Computed values

FeCo2Ga (space group Fm-3m), at 1.5 GPa / LDA / net magnetic moment: 1.21 μB/atom; vs expt.: FeCo2Ga (Fm-3m) at ambient pressure: saturation moment per atom = 1.29 μB
LaNiO6Br (space group P312) / GGA-PBEsol (remark: not the ground state; doubtful: two programs disagree under PBEsol) / net magnetic moment: 0.22 μB/atom
ZrFePb2O6 (space group Fm-3m) / GGA-PBEsol / net magnetic moment: 0.20 μB/atom
LaNi9Si2 (space group I41/amd) / GGA-PBE / net magnetic moment: 0.00 μB/atom